Computed values

| Compound | Space group | System | Method | Remark | Result |
|---|---|---|---|---|---|
| Ba₂GeS₄(101) | Pnma, no. 62 | terminated by 2 S, with Ba, S and Ge beneath | r2SCAN+rVV10 | - | energy of occupied surface states above the valence band maximum 0.48 eV; mean tensile surface stress (τ_11 + τ_22)/2 0.3 N/m |
| Sr₂CuFeO₃S(001) | P4/nmm, no. 129 | terminated by half a plane of Cu, with S beneath | r²SCAN | - | mean tensile surface stress (τ_11 + τ_22)/2 -1.0 N/m |
| Cs₃HgCl₅(001) | Pnma, no. 62 | Cl-terminated, with Cl and 2 Cs beneath | r2SCAN+rVV10 | - | specific surface energy 0.26 J/m2 |
| Co5Ni2 | C2/m | (001) surface, ending in Co over Ni, Co, Co and Co | r²SCAN | - | Co surface-atom displacement along the outward normal, referenced to the slab center -0.15 Å |
| CdZnS2 | Pmc21 | S vacancy, site 2a at 0 0.18 0.39 | r2SCAN with HSE06 band edges | further charges may be stable | E(0/2+) - E_VBM 1.26 eV; E_CBM - E(0/2+) 1.36 eV |
| La2Zn2SbAsO2 | P4mm | (100) surface, ending in LaZnSbO over LaZnAsO, from the bulk band edges | HSE06 | - | ionization potential (IP) 3.88 eV |
| Sr₂Cu₂CoO₂Se₂(101) | I4/mmm, no. 139 | Se-terminated, with Cu beneath, from the bulk band edges | r²SCAN | - | ionization potential (IP) 4.15 eV |
| CsMn2V2O7Cl | Pma2 | (100) surface, ending in half a plane of Mn2Cl over O, from the bulk band edges | r2SCAN+U | - | ionization potential (IP) 5.44 eV |